When Ta2Pd (P4/nmm, No. 129) is calculated with r²SCAN, the unscreened plasma energy of free electrons is 5.15 eV, the least unscreened plasma energy over polarisations is 3.98 eV, the lowest plasmon is 20.57 eV, the sunlight absorbed by an opaque piece is 41 %, the daylight through a 10 nm film is 18 % and the width of hyperbolic range is 0.00 eV.
We ran r²SCAN on CaLa2Pd4Ga3 (P-4m2, No. 115) and found that its unscreened plasma energy of free electrons is 3.56 eV, its least unscreened plasma energy over polarisations is 2.30 eV, its lowest plasmon is 11.38 eV, its plasmonic quality −ε1/ε2 at 633 nm is 0.26, its sunlight absorbed by an opaque piece is 40 % and its daylight through a 10 nm film is 36 %.
We ran r²SCAN on HfZr3Ru4 (Pmmm, No. 47) and found that its unscreened plasma energy of free electrons is 4.61 eV, its least unscreened plasma energy over polarisations is 4.52 eV, its lowest plasmon is 12.42 eV, its sunlight absorbed by an opaque piece is 46 %, its daylight through a 10 nm film is 22 % and its width of hyperbolic range is 0.00 eV.
When Ca2Ag4In3 (P-3m1, No. 164) is calculated with r²SCAN, the unscreened plasma energy of free electrons is 5.09 eV, the least unscreened plasma energy over polarisations is 3.91 eV, the lowest plasmon is 10.36 eV, the plasmonic quality −ε1/ε2 at 633 nm is 1.1, the sunlight absorbed by an opaque piece is 27 % and the daylight through a 10 nm film is 26 %.